Crystal & Case & Functional & Remark & Result \\
\hline
acac* + O* → CH3C(O)CHC(CH2)O* + OH* on the Ru(0001) surface & acac: acetylacetonate & harmonic transition-state theory on RPBE//rev-vdW-DF2 & - & log10 k_fwd (s⁻¹ per site, unit coverages) at 200 °C 0.6; log10 k_fwd (s⁻¹ per site, unit coverages) at 300 °C 2.8; log10 k_fwd (s⁻¹ per site, unit coverages) at 400 °C 4.4; log10(k_rev/s⁻¹) at 300 °C, per site at unit coverages 4.3 \\
Mo(CH3)Cl4(ads) → MoCl4(ads) + CH3(ads) on Mo(321) & - & harmonic transition-state theory on rev-vdW-DF2 & this method missed its lab check on barriers; only an estimate, as no saddle converged & log10 of the rate constant of the forward reaction in s⁻¹ at 200 °C 10.7; log10 of the rate constant of the forward reaction in s⁻¹ at 300 °C 11.1; log10 of the rate constant of the forward reaction in s⁻¹ at 400 °C 11.3; log10(k_rev/s⁻¹) at 300 °C, per site at unit coverages 0.3 \\
SiH(ads) → H(ads) + Si(ads) over Rh(111) at 7.0 nm⁻² SiCl precoverage & 1.01 nm² cell & harmonic transition-state theory on optB88-vdW//rev-vdW-DF2 & the same calculation in rev-vdW-DF2 missed its lab check on clean surfaces' barriers; the barrier may be too high, as the path starts above the reactants' lowest state; the layer rearranges into a higher form than its reference, and a lower one may exist & log10 of the rate constant of the forward reaction in s⁻¹ at 200 °C 3.3; log10 of the rate constant of the forward reaction in s⁻¹ at 300 °C 5.1; log10 of the rate constant of the forward reaction in s⁻¹ at 400 °C 6.3; log10(k_rev/s⁻¹) at 300 °C, per site at unit coverages 5.8 \\
reaction Ir(acac)(CO)2* → Ir(acac)(CO)* + CO* on Ir(111) precovered with 7.4 Si per nm² & 1.61 nm² cell, acac: acetylacetonate & harmonic transition-state theory on r2SCAN+rVV10//rev-vdW-DF2 & the same calculation in rev-vdW-DF2 missed its lab check on clean surfaces' barriers; only an estimate, as no saddle converged; may be too fast, as any rise to the separated fragments isn't counted & log10 of the rate constant of the forward reaction in s⁻¹ at 200 °C 6.7; log10 of the rate constant of the forward reaction in s⁻¹ at 300 °C 7.9; log10 of the rate constant of the forward reaction in s⁻¹ at 400 °C 8.8; log10 γ at 300 °C, γ = reaction probability per gas-surface collision 0.0 \\
the reaction SiBr* + H* → HBr* + Si* on Si-terminated C54-TiSi2(111) & - & harmonic transition-state theory on optB88-vdW//rev-vdW-DF2 & the same calculation in rev-vdW-DF2 missed its lab check on barriers; only an estimate, as no saddle converged & log10 k_fwd (s⁻¹ per site, unit coverages) at 200 °C -1.6; log10 k_fwd (s⁻¹ per site, unit coverages) at 300 °C 1.1; log10 k_fwd (s⁻¹ per site, unit coverages) at 400 °C 3.0 \\
the reaction SiH2* → SiH* + H* on Mo/Si-terminated tetragonal MoSi2(110) & - & harmonic transition-state theory on optB88-vdW//rev-vdW-DF2 & the same calculation in rev-vdW-DF2 missed its lab check on barriers; only an estimate, as no saddle converged & log10 of the rate constant of the forward reaction in s⁻¹ at 200 °C 12.2; log10 of the rate constant of the forward reaction in s⁻¹ at 300 °C 12.3; log10 of the rate constant of the forward reaction in s⁻¹ at 400 °C 12.5; log10(k_rev/s⁻¹) at 300 °C, per site at unit coverages 11.9 \\
the reaction Ta(HN(CH3)2)(N(CH3)2)2(NH2)* → Ta(N(CH3)2)2(NH2)* + HN(CH3)2* on N-terminated ε-TaN(10-11) & - & harmonic transition-state theory on rev-vdW-DF2 & this method missed its lab check on barriers & log10 of the rate constant of the forward reaction in s⁻¹ at 200 °C 9.1; log10 of the rate constant of the forward reaction in s⁻¹ at 300 °C 9.8; log10 of the rate constant of the forward reaction in s⁻¹ at 400 °C 10.4; log10(k_rev/s⁻¹) at 300 °C, per site at unit coverages -2.4 \\
the reaction SiHF3* → SiHF2* + F* on Ni-terminated δ-Ni2Si(100) (axes b < a < c) & - & harmonic transition-state theory on rev-vdW-DF2 & this method missed its lab check on barriers; it probably has a faster way to split & log10 of the rate constant of the forward reaction in s⁻¹ at 200 °C 4.8; log10 of the rate constant of the forward reaction in s⁻¹ at 300 °C 6.2; log10 of the rate constant of the forward reaction in s⁻¹ at 400 °C 7.2; log10(k_rev/s⁻¹) at 300 °C, per site at unit coverages 7.7; log10 γ at 300 °C, γ = reaction probability per gas-surface collision -1.2 \\
CH3(a) → CH2(a) + H(a) on the Co(0001) facet & - & harmonic transition-state theory on rev-vdW-DF2 & this method missed its lab check on barriers & log10 of the rate constant of the forward reaction in s⁻¹ at 200 °C 7.7; log10 of the rate constant of the forward reaction in s⁻¹ at 300 °C 8.7; log10 of the rate constant of the forward reaction in s⁻¹ at 400 °C 9.4; log10(k_rev/s⁻¹) at 300 °C, per site at unit coverages 8.6 \\
the reaction RhF6* → RhF5* + F* on Si-terminated MnP-type RhSi(011) (axes b < a < c) & - & harmonic transition-state theory on optB88-vdW//rev-vdW-DF2 & the same calculation in rev-vdW-DF2 missed its lab check on barriers; it probably has a faster way to split & log10 of the rate constant of the forward reaction in s⁻¹ at 200 °C 10.9; log10 of the rate constant of the forward reaction in s⁻¹ at 300 °C 11.3; log10 of the rate constant of the forward reaction in s⁻¹ at 400 °C 11.5; log10(k_rev/s⁻¹) at 300 °C, per site at unit coverages -12.6; log10 γ at 300 °C, γ = reaction probability per gas-surface collision 0.0 \\
elementary step Ir(CH2CHCH2)* + H* → CH3CHCH2* + Ir* on IrSi(011) with Si termination (axis order b < a < c) & - & harmonic transition-state theory on r2SCAN+rVV10//rev-vdW-DF2 & the same calculation in rev-vdW-DF2 missed its lab check on barriers; the saddle is only one stage's, and another may be higher; the barrier may be far too high, as the path may not begin at the reactant's lowest pose; DFT didn't follow the whole path & log10 k_fwd (s⁻¹ per site, unit coverages) at 200 °C -10.0; log10 k_fwd (s⁻¹ per site, unit coverages) at 300 °C -5.9; log10 k_fwd (s⁻¹ per site, unit coverages) at 400 °C -3.1; log10(k_rev/s⁻¹) at 300 °C, per site at unit coverages 5.1 \\
surface reaction CHCO* + O* ⟶ CCO* + OH* on the Cu(111) slab & - & harmonic transition-state theory on r2SCAN+rVV10//rev-vdW-DF2 & the same calculation in rev-vdW-DF2 missed its lab check on barriers & log10 k_fwd (s⁻¹ per site, unit coverages) at 200 °C 8.2; log10 k_fwd (s⁻¹ per site, unit coverages) at 300 °C 9.0; log10 k_fwd (s⁻¹ per site, unit coverages) at 400 °C 9.6; log10(k_rev/s⁻¹) at 300 °C, per site at unit coverages 3.5 \\
dissociation of adsorbed CH2NH2 into adsorbed CHNH2 and H on the Al/Ni-terminated NiAl(110) surface & - & harmonic transition-state theory on RPBE//rev-vdW-DF2 & - & log10 of the rate constant of the forward reaction in s⁻¹ at 200 °C 5.1; log10 of the rate constant of the forward reaction in s⁻¹ at 300 °C 6.4; log10 of the rate constant of the forward reaction in s⁻¹ at 400 °C 7.3; log10(k_rev/s⁻¹) at 300 °C, per site at unit coverages 9.2 \\
the reaction AlH2(N(CH3)3)* → AlH(N(CH3)3)* + H* on Al/Sc-terminated Al3Sc(111) & - & harmonic transition-state theory on RPBE//rev-vdW-DF2 & - & log10 of the rate constant of the forward reaction in s⁻¹ at 200 °C 9.1; log10 of the rate constant of the forward reaction in s⁻¹ at 300 °C 9.8; log10 of the rate constant of the forward reaction in s⁻¹ at 400 °C 10.3; log10(k_rev/s⁻¹) at 300 °C, per site at unit coverages 10.0 \\
the reaction cyclo[CH(SiH2)CHCHCHCH]* → (Cp)* + SiH2* on Si-terminated TiSi(210) (axes b < c < a) & - & harmonic transition-state theory on RPBE//rev-vdW-DF2 & the saddle is mainly another motion than the bond's breaking & log10 of the rate constant of the forward reaction in s⁻¹ at 200 °C 6.8; log10 of the rate constant of the forward reaction in s⁻¹ at 300 °C 7.8; log10 of the rate constant of the forward reaction in s⁻¹ at 400 °C 8.6; log10(k_rev/s⁻¹) at 300 °C, per site at unit coverages 3.8 \\
AlH3Cl + TiCl3 → TiHCl3 + AlH2Cl reaction with all species adsorbed on Al-terminated Al3Ti(110) & - & harmonic transition-state theory on RPBE//rev-vdW-DF2 & the saddle is only one stage's, and another may be higher; DFT didn't follow the whole path & log10 k_fwd (s⁻¹ per site, unit coverages) at 200 °C 5.0; log10 k_fwd (s⁻¹ per site, unit coverages) at 300 °C 6.3; log10 k_fwd (s⁻¹ per site, unit coverages) at 400 °C 7.2; log10(k_rev/s⁻¹) at 300 °C, per site at unit coverages 2.7 \\
the reaction Ta((CH3)3CN)(N(CH3)2)3* → Ta(CH3C(CH2)(CH3)N)(N(CH3)2)3* + H* on Al-terminated Al3Ta(110) & - & harmonic transition-state theory on r2SCAN+rVV10//rev-vdW-DF2 & the same calculation in rev-vdW-DF2 missed its lab check on barriers & log10 of the rate constant of the forward reaction in s⁻¹ at 200 °C -0.2; log10 of the rate constant of the forward reaction in s⁻¹ at 300 °C 2.1; log10 of the rate constant of the forward reaction in s⁻¹ at 400 °C 3.7; log10(k_rev/s⁻¹) at 300 °C, per site at unit coverages 3.0; log10 γ at 300 °C, γ = reaction probability per gas-surface collision 0.0 \\
the reaction AlH3Cl* → AlH2Cl* + H* on Al/Co-terminated CoAl(110) & - & harmonic transition-state theory on RPBE//rev-vdW-DF2 & the barrier may be too low, as DFT didn't follow the whole path & log10 of the rate constant of the forward reaction in s⁻¹ at 200 °C 13.0; log10 of the rate constant of the forward reaction in s⁻¹ at 300 °C 13.1; log10 of the rate constant of the forward reaction in s⁻¹ at 400 °C 13.1; log10(k_rev/s⁻¹) at 300 °C, per site at unit coverages 3.9 \\
elementary step N$_{2}$H$_{4}$* → 2NH$_{2}$* on the W(110) surface & - & harmonic transition-state theory on RPBE//rev-vdW-DF2 & - & log10 of the rate constant of the forward reaction in s⁻¹ at 200 °C 11.3; log10 of the rate constant of the forward reaction in s⁻¹ at 300 °C 11.7; log10 of the rate constant of the forward reaction in s⁻¹ at 400 °C 12.0; log10(k_rev/s⁻¹) at 300 °C, per site at unit coverages -12.4; log10 γ at 300 °C, γ = reaction probability per gas-surface collision 0.0 \\